Calculated properties

GGA-PBEsol predicts that the band of the O-H stretch of weakly hydrogen-bonded OH bonded to Si (2 modes per cell) at the reacting site before the step O-H* + SiMe3Cl → O-SiMe2Cl* + CH4 on α-cristobalite SiO$_{2}$(101) surface with 4.9 single silanol groups per nm² (cell area 1.6 nm²) (remark: such values missed their lab check in r2SCAN+rVV10) has an intensity-weighted band center in the harmonic approximation of 3491 1/cm. ωB97M-V//ωB97X-D3(BJ) gives the gas-phase ion-pair formation e⁻ + InCl2(OSiMe3) → InCl2⁻ + OSiMe3⁺ (rearranged) + e⁻ (remark: not checked against measurements) a thermochemical threshold at 0 K of 6.34 eV. rev-vdW-DF2 gives an ordered monolayer of the phosphonic acid C12H24F3O3P (R-PO(OH)2 → RPO3H* + ½ H2, R = 12,12,12-trifluorododecyl) on bare Ru(0001) substrate (3.17 molecules per square nanometre, with 1 in the computational cell) (remark: not checked against measurements) a ΔE$_{rxn}$ per molecule (vs uncoated surface + gas, negative if favourable) of -2.94 eV, an areal reaction energy ΔE/A (uncoated surface and gas as reference, ΔE < 0 favorable) of -9.3 eV/nm² and a substrate workfunction (WF) before SAM deposition of 5.34 eV. rev-vdW-DF2//r²SCAN+rVV10 gives the reaction La* + MoF6(g) → [1 Mo in La's place, with 3 F adsorbed]* + LaF3(g) at a top La atom (originally bonded to 6 O) on adsorbate-free hexagonal La$_{2}$O$_{3}$(0001) surface (1.20 nm² surface cell) (remark: not checked against measurements) a calculated reaction energy of the conversion reaction of -4.19 eV. TASK on r²SCAN geometries predicts that Bi-substituted Si$_{3}$Ge (P-4m2, 6.25% of Ge atoms replaced, dopant density 7.5×10²⁰ cm⁻³) (ordered alloy, periodically repeated neutral dopants, lattice constants fixed at the undoped r2SCAN values, no SOC) (remark: the same calculation in HSE06 missed its lab check) has a conductivity effective mass along c (pristine host, rigid-band model, same electron density) of 0.404 m₀ and a conductivity effective mass perpendicular to c (pristine host, rigid-band model, same electron density) of 0.450 m₀. rev-vdW-DF2 gives one Sn atom filling a monovacancy 2.2 Å beneath the W(110) surface a signed vertical distance of Sn above the clean slab's top atoms of -2.14 angstrom, a displacement Δr of Sn from its nominal lattice site of 0.03 angstrom, a nearest-neighbor Sn–W distance of 2.80 angstrom, a Bader charge on Sn of 0.05 e and a maximal displacement magnitude among host atoms of 0.14 angstrom. r²SCAN + Landauer transport predicts that P at the Σ3(111)[1$\bar{1}$0] coherent twin boundary in fcc Rh (substitutional solute on the Rh site, 3.2 atoms nm⁻²) (remark: this method missed its lab check on pure metals' clean boundaries; may not be converged) has an impurity-induced excess boundary resistance (resistance × area) of 0.22 fΩ m², a specific resistance of 0.293 fΩ m², a mean reflection coefficient for electrons of 39.4 % and a Landauer G/A of 1.342 ×10¹⁵ S/m². LAK ΔSCF on r²SCAN geometries gives an O atom (neighbours Zn at 1.97 Å (which has 4 O), Zn at 2.04 Å (4 O), Zn at 2.11 Å (4 O), In at 2.11 Å (5 O)) in amorphous In-Zn mixed oxide with a molar In-to-Zn ratio of 1:5 (quenched structure 2, no defects) (remark: not checked against measurements; a learned potential made the glass) an O 1s chemical shift in binding energy, referenced to the average of all O sites in the defect-free film of 0.59 eV. HSE06 hybrid DFT predicts that Sc/Ta co-substituted Pca2₁ ZrO$_{2}$ (Sc on 3.12% of cation sites, Ta on 3.12% of cation sites) (fully relaxed (zero stress), one Zr$_{30}$ScTaO$_{64}$ SQS realization, single ferroelectric domain, Voigt axes 1 ∥ long lattice vector and 3 ∥ P counted from fluorite) (remark: not checked against measurements) has an elastic tensor component C$_{44}$ of 89 GPa, an elastic tensor component C$_{55}$ of 82 GPa and an elastic tensor component C$_{66}$ of 121 GPa. HSE06-D3(BJ)//r²SCAN+rVV10 with a ωB97M-V cluster correction predicts that the etch step (*Si)Si(OH)3 + H2O(g) → *SiH + Si(OH)4(g) (H2O breaking the last Si-Si back bond; once the site has reacted with 2 H2O) on Si(111) with a monolayer of H (one on each outermost Si atom) (1.15 nm² surface cell) (remark: not checked against measurements; may include the relief of strain in an etched pit) has an E$_{rxn}$ (non-interacting products minus non-interacting reactants) of -1.45 eV, a final-state energy relative to the separated reactants (products still adsorbed) of -1.92 eV and an E$_{des}$ of the gaseous product of 0.48 eV. LAK on r²SCAN geometries gives a Zn atom (bonded to 4 O; 3.53 Å from the defect) at an O vacancy (charge 0; the missing O was bonded to 2 Ga and 1 Zn; nearest metals Ga at 1.4 Å, Zn at 1.8 Å, Ga at 2.1 Å, Ga at 3.3 Å and Zn at 3.3 Å) in amorphous Ga-Zn mixed oxide with a molar Ga-to-Zn ratio of 1:1 (remark: such values missed their lab check; a learned potential made the glass) a zinc-67 quadrupolar coupling C_Q of -24.2 MHz. r²SCAN on r²SCAN+rVV10 geometries predicts that a Si atom (in H8NSi3; bonded to 3 H and N; Si-N 1.80 Å) of reacted trisilylamine (split into H8NSi3 (on O and Zn) and H (on Ga)) on pristine surface of amorphous InGaZnO$_{4}$ (coverage 0.86 × 10¹⁴ cm⁻²) (remark: one small patch, and a learned potential made the glass; other products may be lower) has a Q$_{Bader}$ of Si (ground state) of 2.69 e, a Bader charge on core-ionised Si, counting the hole's positive charge of 1.95 e and a Bader electrons gained by the adsorbate upon core-hole creation (overestimates the charge transfer) of 0.15. CCSD(T)//ωB97X-D3(BJ) predicts that the gas-phase dissociative ionization e⁻ + Et2S → CH3CH2SCH2CH2⁺ (rearranged) + H + 2 e⁻ (parent molecule: diethyl sulfide) (remark: not checked against measurements) has a thermochemical threshold at 0 K of 10.39 eV. optB88-vdW//r²SCAN+rVV10 predicts that the reaction imidazole → N2C3H3* + H* (by N-H scission) on bare Cu(111) (0.88 nm² cell) (remark: r2SCAN+rVV10 missed its lab check on barriers) has an E$_{a}$ from the adsorbed state of 1.49 eV and a saddle-point energy relative to the isolated reactants of 0.61 eV. rev-vdW-DF2 predicts that the decomposition AlBrI* → AlI* + Br* over Al-terminated γ-TiAl(110) has an aluminum-bromine distance in the activated complex (bond being broken) of 3.30 angstrom, a transition-state imaginary-mode wavenumber with immobile slab atoms, sign dropped of 41 1/cm, a total net Bader charge of the adsorbed species in the TS geometry of -1.03 e and a ZPVE correction to the forward barrier height of -0.01 eV. r²SCAN ΔSCF on r²SCAN+rVV10 geometries gives a C atom (bonded to 3 H and C; one of 2 alike) of intact adsorbed acetylacetone (enol) on clean (100)-oriented TiN surface (coverage 0.86 × 10¹⁴ cm⁻²) (remark: not checked against measurements; the hole is probably overscreened in this small cell) a core-level C 1s binding-energy shift (relative to C bonded to 3 H and C in gaseous Hacac, 1.49 Å from its heavy neighbour, after adding the adsorbate-free surface's work function) of -3.16 eV and a final-state (screening) part of the C 1s shift (relative to C bonded to 3 H and C in gaseous Hacac, 1.49 Å from its heavy neighbour, after adding the adsorbate-free surface's work function) of -2.03 eV. r²SCAN on r²SCAN+rVV10 geometries gives a Cl atom (in Cl3Si; bonded to Si, and to Ni of the surface) of reacted SiCl4 (split into Cl3Si (on Ni and Si) and Cl (on Si)) on clean NiSi(010) (Pnma setting, b the shortest axis) (coverage 0.89 × 10¹⁴ cm⁻²) (remark: the thin slab distorts; the surface is metastable, as it has a lower form; other products may be lower) a Q$_{Bader}$ of Cl (ground state) of -0.73 e, a Bader charge on core-ionised Cl, counting the hole's positive charge of -0.09 e and a Bader electrons gained by the adsorbate upon core-hole creation (overestimates the charge transfer) of 0.52. optB88-vdW//rev-vdW-DF2 gives the reaction Al(CH3CH(CH2)CH3)3Cl* + TiCpCl2* → Al(CH3CH(CH2)CH3)2Cl* + Ti(CH3CH(CH2)CH3)CpCl2* on Al-terminated Al3Ti(110) (remark: the same calculation in rev-vdW-DF2 missed its lab check; further bonds break past the saddle) an energy barrier measured from the isolated adsorbed reactants of 1.68 eV. optB88-vdW//rev-vdW-DF2 gives the reaction CH3NCH* → CH3N* + CH* on Mo(110) (remark: the same calculation in rev-vdW-DF2 missed its lab check) an activation barrier relative to the adsorbed reactant of 0.75 eV. HSE06 hybrid DFT gives a complex of a Hf vacancy and Si incorporated on the Hf sublattice (V$_{\mathrm{Hf}}$–Si$_{\mathrm{Hf}}$) in m-HfO$_{2}$ (lowest formation energy configuration for each q) (remark: the supercell may bias an open shell's anisotropy; not checked against measurements) a strain derivative of the defect formation energy, dE_f/dε, for biaxial tension in the (001) plane, q = -3, E$_{F}$ at the VBM of -175 meV/% and a linear coefficient of E$_{f}$(ε) for uniaxial stress in the [100] direction, ε > 0 in tension, charge state -3, ε$_{F}$ at the VBM of -151 meV/%. r2SCAN meta-GGA gives wurtzite AlN with Li on 2.08% of the cation sites and Hf on 4.17% of the cation sites (stress-free, one quasi-random Al45Hf2LiN48 cell, single domain) (remark: the same calculation in r2SCAN+rVV10 missed its lab check) a piezoelectric charge coefficient (d33) of 6.6 pm/V, a piezoelectric charge coefficient (d31) of -2.6 pm/V, a piezoelectric charge coefficient (d15) of -2.5 pm/V and a d$_{33,f}$ with in-plane substrate clamping, along c of 4.89 pm/V. transition-state theory on rev-vdW-DF2//r²SCAN+rVV10 gives the reaction N-[C4H8O]* + Ru(EtCp)(dmpd) → N-Ru(EtCp)* + [C4H8O]dmpd* (Ru(EtCp)(dmpd) = (2,4-dimethylpentadienyl)(ethylcyclopentadienyl)ruthenium) at a full inhibitor layer of butanal (bound by butanal → C4H8O*; 0.9 per nm²) on amorphous Si3N4 with 4.3 NH2 and 4.3 NH per nm² (1.16 nm² cell, gas at 10 Pa) (remark: not checked against measurements; crowded by its periodic images; from a constrained structure, not a true saddle; its edge-sharing tetrahedra may be unusually reactive; one patch of a glass that a learned potential made; the slab has a lower form; with estimated vibrations) a lg(k/s⁻¹) for the reaction starting from the adsorbed state, 250 °C of -46.1. rev-vdW-DF2 on r²SCAN+rVV10 geometries gives the reaction Si-CH3 + HBr → Si-Br + CH4 of one molecule with one Si-CH3 bond in hydrogenated amorphous silicon carbonitride (SiCN:H) with 39% H (modelled as Si36N22C28H54) (at one 1.86 Å bond picked as typical, with the attacked Si bonded to 2 N and 2 C, and the leaving C to 3 H and 1 Si at angles of 110°, 110° and 113° to the bond) (remark: the same calculation in r2SCAN+rVV10 missed its lab check on reaction energies; the glass is a bond-switching model) an E(reacted glass) + E(gas-phase by-product) − E(pristine glass) − E(gas-phase reactant) of -1.21 eV. r²SCAN+rVV10 predicts that a free-standing (011) film of 8 cation layers cut from non-polar orthorhombic (Pbcn) ZrO2 (indexed on a 5.0 × 5.6 × 5.2 Å cell, with 2 H2O taken up on each face per 38 Å² cell) (remark: not checked against measurements; the Pbcn crystal isn't quite a minimum; it may have no barrier to the lower form; only metastable) has a diagonal component of the surface stress tensor along the 5.03 Å cell edge (tension positive) of 0.27 N/m, a surface stress component perpendicular to the 5.03 Å axis (positive in tension) of 5.01 N/m and a magnitude of the shear component of the surface stress along the 5.03 Å axis of 0.00 N/m.